Computed values

crystal; symmetry; theory; result
SrB2S4; P21/c; r2SCAN; "highest lattice vibrational frequency 790 cm^-1; frequency of the uppermost LO branch as q → 0 790 cm^-1; arithmetic mean of the phonon frequencies 348 cm^-1; Debye temp. (from avg. phonon frequency) 667 K; largest phonon DOS gap 81 cm^-1; ZPVE 64.6 meV atom⁻¹"
CuMnCr4S8; F-43m; r2SCAN; cell volume per atom 17.7 Å3/atom